Within r2SCAN-D4//ωB97X-D3(BJ), the gas-phase dissociative electron attachment e⁻ + MoCpF → MoCp⁻ + F (remark: not checked against measurements) is found to have a thermochemical threshold at 0 K of 5.41 eV. Within PBE0-D3(BJ)//ωB97X-D3(BJ), the gas-phase dissociative ionization e⁻ + HfCpBr → HfCp + Br⁺ + 2 e⁻ (remark: not checked against measurements; a ground state's spin is unsure) is found to have a thermochemical threshold at 0 K of 16.57 eV. Within r2SCAN-D4//ωB97X-D3(BJ), the gas-phase dissociative ionization e⁻ + Mg(iPr-amd)2 → Mg(iPr-amd)⁺ + iPr-amd + 2 e⁻ (iPr-amd: N,N'-diisopropylacetamidinato) (remark: not checked against measurements) is found to have a thermochemical threshold at 0 K of 10.10 eV. the gas-phase ion-pair formation e⁻ + V(NEtMe) → V⁻ + NEtMe⁺ (rearranged) + e⁻ was studied in CCSD(T)//ωB97X-D3(BJ) (remark: not checked against measurements), where its thermochemical threshold at 0 K equals 7.82 eV.